Computed values

* In2SnBr2I2 [C2/m]: GGA-PBEsol mean atomic volume 35.8 Å³ per atom
* Cs2TeCl4Br2 [I4/mmm, tetragonal]: HSE electron band mass 0.62 m_e
* Sc6IrTe2 [P31m], Cl substituting for Te, 1 in 12: LDA (remark: doubtful: it includes the strain energy of another functional's geometry) substitution energy 0.40 eV
* Hf3TiZn [Cmcm, orthorhombic]: r²SCAN enthalpy of formation -0.06 eV atom⁻¹
* Mg2HgZnS4 [P3m1], (11-20) surface, 9.9 Å film: HSE theoretical band gap Eg 2.76 eV
* Sr3TaTi2O9 [P-3m1], neutral Sr vacancy (site 2 of 2), 30-atom cell, from the pure elements: r2SCAN+D3(BJ)-ATM ΔEf 4.04 eV
* Y2SiS [I4_1/amd, tetragonal]: LDA theoretical band gap Eg 0.00 eV
* Fe2Co3Ni3 [P-1, triclinic], platinum replacing iron, 1 out of 8: optPBE-vdW (remark: doubtful: it includes the strain energy of another functional's geometry) substitution energy -0.34 eV
* Ta3VN4 [P-6m2]: r²SCAN unit-cell parameter a 2.899 angstrom, c-axis lattice parameter 11.28 angstrom
* ordered Cd0.6Zn0.4Se0.8Te0.2 [Cm, monoclinic], neutral selenium antisite on the cadmium site (site 2 of 3), calculated in a cell of 30 atoms: B1WC theoretical largest gap near EF 1.040 eV, theoretical HOMO-LUMO gap 1.040 eV
* Sc6As2SeS [Pm]: r²SCAN mean atomic volume 21.1 Å³ per atom
* Mo4S4SeTe3 [Cm], neutral Te-on-Mo antisite (next to 4 S and 2 Te), 24-atom cell: rev-vdW-DF2 theoretical HOMO-LUMO gap 0.000 eV